Simulation summary

DFT (r2SCAN) gives the (11-20) facet of tungsten ruthenium nickel silicide (WRuNiSi3) (R3m) (5.8 Å thick film) a mean distance to the closest neighbouring atom of 2.318 Å, a film thickness measured between the outermost atomic centers of 3.940 Å and a minimum interatomic distance of 2.198 Å. DFT (PBEsol) predicts that the (10-10) surface of CoCuSn6 (R-3) (5.3 Å film) has a mean distance to the closest neighbouring atom of 2.603 Å, a film thickness measured between the outermost atomic centers of 4.432 Å and a minimum interatomic distance of 2.475 Å. DFT (r2SCAN) gives the (110) surface of BaVS3 (C2221) (11.4 Å film) a mean distance to the closest neighbouring atom of 2.423 Å, a film thickness measured between the outermost atomic centers of 10.49 Å and a minimum interatomic distance of 2.109 Å. DFT (r2SCAN) predicts that the (10-10) facet of CaPd4Ga2Al intermetallic (R-3m) (6.2 Å thick film) has a mean distance to the closest neighbouring atom of 2.544 Å, a film thickness measured between the outermost atomic centers of 6.134 Å and a minimum interatomic distance of 2.383 Å.